{"formula": "H-passivated Si(111) slab, one H per top Si atom, with 0.9 HCl per square nanometre adsorbed on it", "case": "in-plane supercell area: 1.15 nm2", "xc": "r²SCAN+rVV10", "remark": "a rebuilt layer, which a real surface needn't reach; from a provisional projection", "Cl-Si ICOHP (avg.), added Cl attached to 1 Si [eV]": -6.74, "avg. Cl-Si bond order from ICOBI, added Cl on 1 Si": 0.85}
{"formula": "Si₀.₅Ge₀.₅(100)-2×1 with one H per dimer atom, post-adsorption of 1.6 HCl/nm²", "case": "in-plane supercell area: 1.23 nm2", "xc": "r²SCAN+rVV10", "remark": "a rebuilt layer, which a real surface needn't reach; from a provisional projection; one random arrangement of the alloy", "Cl-Si ICOHP (avg.), added Cl attached to 1 Si [eV]": -6.98, "avg. Cl-Si bond order from ICOBI, added Cl on 1 Si": 0.88}
{"formula": "Cl-modified α-quartz SiO₂(0001) with Cl in place of 6.3 OH per nm², on a surface of 9.7 geminal silanols per nm²", "case": "in-plane supercell area: 1.44 nm2", "xc": "r²SCAN+rVV10", "remark": "from a provisional projection", "Cl-Si ICOHP (avg.), added Cl attached to 1 Si [eV]": -8.06, "avg. Cl-Si bond order from ICOBI, added Cl on 1 Si": 0.89}
{"formula": "a rearranged form of amorphous Si3N4 with NH2 and NH, after adsorbing 5.2 HCl per nm²", "case": "1.16 nm² cell", "xc": "r²SCAN+rVV10", "remark": "a rebuilt layer, which a real surface needn't reach; from a provisional projection; one patch of a glass that a learned potential made", "Cl-Si ICOHP (avg.), added Cl attached to 1 Si [eV]": -6.97, "avg. Cl-Si bond order from ICOBI, added Cl on 1 Si": 0.78}